First-principles data

a-GeS2, reaction Ge-S + H2O → Ge-OH + H-S of one molecule with one Ge-S bond, precursor state, intact molecule beside a representative 2.23 Å bond in a 109° Ge–S–Ge bridge, target Ge bound to 4 S, departing S to 2 Ge
functional: r²SCAN+rVV10
remark: a learned potential made the glass; other bonds change too
atoms-in-molecules (AIM) charge on the Ge undergoing attack: 1.39 e
net Bader charge on the departing S: -0.70 e
AIM charge on the oxygen atom from the reactant molecule: -1.28 e
QTAIM charge of the transferred H atom: 0.63 e